Simulation summary

Formula; Space group; Case; Method; Remark; Result
monoclinic Bi4Ba3Li4; C2/m; neutral interstitial Li (Li_i), 33-atom supercell; HSE06 hybrid DFT; -; electronic density of states near the Fermi level (within about 0.4 eV) 0.075 states/eV per atom
MgZn3SSe3; Cm; Sb substituting for Mg, 1 in 4; AM05; -; "calculated largest gap near EF 0.794 eV; calculated energy separation between the highest filled and lowest empty states 0.000 eV"
L12 PdCu3; Pm-3m; Bi substituting for Cu, 1 in 24; r2SCAN meta-GGA; -; energy of substitution 0.62 eV
orthorhombic CoNbTa; Fmmm; -; MACE-MPA-0 (machine-learned potential); -; atomic volume 15.7 Å³ per atom
Pt4SeS3O16; Imm2; -; r²SCAN+D3(BJ); -; conduction-band effective mass 0.66 m_e
monoclinic PbCaSr2Se4; P2/m; -; r2SCAN meta-GGA; -; "mh* (harmonic average over directions) 0.667 m_e; arithmetic mean of the Voigt and Reuss shear moduli 29.90 GPa; modulus of elasticity (Hill average) 74.32 GPa; ν_VRH 0.243; polycrystalline longitudinal sound velocity 4.117 km s⁻¹; isotropic aggregate VS 2.400 km s⁻¹"
double perovskite Ca2FeOsO6; P21/c; (010) surface, 5.5 Å film; r2SCAN meta-GGA; -; "average nearest-neighbour interatomic distance 1.957 Å; distance between the top and bottom atomic planes of the slab 4.826 Å; separation of the closest pair of atoms 1.796 Å"
tetragonal Sn3Au6Pd7; P4/mmm; neutral C interstitial (C_i), relative to the pure elements, supercell of 32 atoms; DFT (PBEsol); doubtful: the cell's symmetry or starting geometry may have kept it from a lower structure; energy of formation 4.43 eV
orthorhombic Zn2BaO3; Immm; -; GAM; -; static dielectric constant 96.2
monoclinic SnZnLi2Se4; Pc; Pb at the Li position (PbLi) (site 1 of 2), 1/8 substitution; vdW-DF; doubtful: it includes the strain energy of another functional's geometry; energy of substitution 2.20 eV
trigonal ZnCd2Se3; P31m; As at the Se position (AsSe) (next to 3 Cd and 1 Zn), 1/18 substitution; HSE06 hybrid DFT; doubtful: it includes the strain energy of another functional's geometry; energy of substitution 2.49 eV
rhombohedral ordered Zr1.5Ti1.5Ir; R32; -; AM05; doubtful: it includes the strain energy of another functional's geometry; formation energy -0.46 eV atom⁻¹
(010)-oriented orthorhombic Sc3As2S surface; Immm; slab thickness = 5.3 Å; HSE03; doubtful: it includes the strain energy of another functional's geometry; surface energy 0.67 J/m^2
monoclinic AlIn2P3; P2_1; neutral vacant P site (VP) (next to 3 Al and 1 In), 24-atom supercell; SCAN0; -; "calculated largest gap near EF 0.605 eV; calculated energy separation between the highest filled and lowest empty states 0.000 eV"
Li2Nb2Se3S; P3m1; (11-20) surface, 3.4 Å film; MACE-MPA-0 (machine-learned potential); -; surface energy 0.90 J/m^2
Zn6S5Te; C2; (100) surface, 17.4 Å film; PET-OMAD-S (machine-learned potential); -; surface energy 0.49 J/m^2
(10-10)-oriented hexagonal In3NiRh2Mg3 surface; P-62m; slab thickness = 6.5 Å; HSE06 hybrid DFT; -; electronic density of states near the Fermi level (within about 0.2 eV) 0.383 states/eV per atom
tetragonal NbNaCs2OF5; I4mm; neutral interstitial Na (Na_i), relative to the pure elements, supercell of 30 atoms; HSE06 hybrid DFT; doubtful: it includes the strain energy of another functional's geometry; energy of formation 1.61 eV
Sr2Pt2Al3GaSi2; C2; -; SG4; -; "electronic density of states near the Fermi level (within about 0.4 eV) 0.365 states/eV per atom; alloy formation enthalpy from the I4mm parent compounds SrPtAl2Si and SrPtGa2Si 2.452 meV/atom"
NiCuC4N4; -; neutral C-on-N antisite in a sheet, 20-atom cell; HSE06 hybrid DFT; -; "calculated energy separation between the highest filled and lowest empty states 1.325 eV; total spin moment ms of the cell 1 Bohr magnetons; largest local magnetic moment (spin contribution) 0.724 Bohr magnetons"
InGa2AlP4; Amm2; Sb substituting for P (site 6 of 6), 1 in 16; HSEsol; -; "calculated largest gap near EF 1.818 eV; calculated energy separation between the highest filled and lowest empty states 1.818 eV"
tetragonal Bi2La7SbN2; I4/mmm; neutral O interstitial (O_i), 24-atom supercell; r2SCAN meta-GGA; -; largest host-atom relaxation distance 0.533 Å
γ-MoC; P-6m2; Ni substituting for Mo, 1 in 18; DFT (PBEsol); -; energy of substitution 3.16 eV
HgGeSe; P3m1; Cd substituting for Hg, 1 in 9; DFT (PBEsol); -; electronic density of states near the Fermi level (within about 0.4 eV) 0.227 states/eV per atom